DFT results

tetragonal Ga2CuPtSr in P4/nmm, no. 129 by HSE06 hybrid DFT -> formation energy -0.6 eV/atom
trigonal In2Au2Sb in P3m1, no. 156 by r2SCAN meta-GGA -> formation energy -0.1 eV/atom
spinel Ti2MgO4 by BEEF-vdW -> formation energy -2.9 eV/atom
BiSbO4 in Cmmm by optPBE-vdW -> formation energy -1.4 eV/atom
tetragonal NbCoMnSi2 in I-4m2, no. 119 by r2SCAN meta-GGA (remark: not the ground state; doubtful) -> formation energy -0.4 eV/atom
orthorhombic GaSc3 in Immm, no. 71 by SevenNet-0 (machine-learned potential) -> formation energy -0.4 eV/atom
trigonal Sn3S2Se4 in P-3m1, no. 164, P-3m1 order with 33% unlike pairs by MACE-MPA-0+D3(BJ) (machine-learned potential) -> formation energy -0.4 eV/atom
MgRu2CoC in P4/mmm by rev-vdW-DF2 -> formation energy 0.0 eV/atom
Fe3MnNi12 in P4/mmm by HSE06 hybrid DFT -> formation energy -0.3 eV/atom
cubic lanthanum gallium oxide by RPA@r2SCAN -> formation energy -2.9 eV/atom
tetragonal Hf5Sb4 in I4/m, no. 87 by SCAN (remark: doubtful: it includes the strain energy of another functional's geometry) -> formation energy -0.4 eV/atom
trigonal GaNiTlF6 in P312, no. 149 by HSE06 hybrid DFT (remark: doubtful: it includes the strain energy of another functional's geometry) -> formation energy -2.5 eV/atom
tetragonal V2Ti3C3N2 in I4/mmm, no. 139 by DFT (PBEsol) -> formation energy -1.2 eV/atom
tetragonal AlGeTaO6 in P42nm, no. 102 by TM (remark: doubtful: it includes the strain energy of another functional's geometry) -> formation energy -2.6 eV/atom
CoPt7Si2 in I4/mmm by SCAN (remark: doubtful: the cell isn't fully relaxed) -> formation energy -0.6 eV/atom
hexagonal Ba3As2Bi in P-62m, no. 189 by PBEsol+D3 (remark: doubtful: it includes the strain energy of another functional's geometry) -> formation energy -1.0 eV/atom